| formula | symmetry | method | result |
|---|---|---|---|
| SrCeO2Br | Cmc21 | r2SCAN+U | net magnetization 0.20 Bohr magnetons per atom |
| Cu2PdSi | Cmcm | r²SCAN | ε2 at 0.5 eV excluding the intraband (Drude) term 43; ε2 at 0.75 eV excluding the intraband (Drude) term 44; ε2 at 1 eV excluding the intraband (Drude) term 44; ε2 at 1.25 eV excluding the intraband (Drude) term 42; ε2 at 1.5 eV excluding the intraband (Drude) term 34; ε2 at 2 eV excluding the intraband (Drude) term 18 |
| Sr4CeHfO8 | P2/m | r²SCAN | Ce-site Vzz 16.8 ×10²¹ V/m²; EFG asymmetry parameter η at the Ce site 0.03; Hf-site Vzz -40.3 ×10²¹ V/m²; EFG asymmetry parameter η at the Hf site 0.93; size of the Hf NMR quadrupolar coupling CQ 3287 MHz; highest Hf NQR frequency 639 MHz |
| Cu2PuS3 | P21/m | r2SCAN+rVV10 | bulk resistivity times mean free path along the axis where the product is largest 403 ×10⁻¹⁶ Ω m²; spin polarization of the current 89 % |
| Zr2Nb3Ru | P63/mmc | r²SCAN | mean atoms-in-molecules (AIM) charge on Zr 1.24 e; mean atoms-in-molecules (AIM) charge on Nb -0.17 e; mean atoms-in-molecules (AIM) charge on Ru -1.96 e |
| ZnAl2Br8 | C2/m | r2SCAN+rVV10 | E_f -1.16 eV/atom |
| Bi2InS4I | C2/m | r2SCAN+rVV10 | DOS effective mass m*_DOS (holes) 2.4 m0; effective DOS Nv (T = 300 K) 9.3e+19 cm^-3; energy separation between the two highest valence bands 0.09 eV |
| MnAlCr4S8 | F-43m | r²SCAN | magnetisation μ0M 0.36 T; degree of spin polarisation at the Fermi energy 90 % |
| KYCuBr6 | C2 | r2SCAN+rVV10 | calculated bandgap energy 0.98 eV |
| C16H20CoN14S2 | P-1 | r2SCAN+rVV10 | spin splitting between the valence band edges 0.49 eV; onset of opposite-spin states above the bottom of the conduction band 1.61 eV |
| K2LiPS4 | Fddd | HSE06 | calculated bandgap energy 3.61 eV |
| La4Rh7Sb6 | Im-3m | r²SCAN | ε2 at 0.5 eV excluding the intraband (Drude) term 65; ε2 at 0.75 eV excluding the intraband (Drude) term 47; ε2 at 1 eV excluding the intraband (Drude) term 30; ε2 at 1.25 eV excluding the intraband (Drude) term 23; ε2 at 1.5 eV excluding the intraband (Drude) term 23; ε2 at 2 eV excluding the intraband (Drude) term 15 |